Formula, Symmetry, Method, Remark, Result
hexagonal PbMnGd, "P63/mmc, No. 194", DFT-PBEsol, not the ground state, net magnetic moment μ 3.55 Bohr magnetons per atom
rhombohedral AlY3O6, "R3, No. 146", MACE-MPA-0 (machine-learned potential), -, V/N 13.0 A^3/atom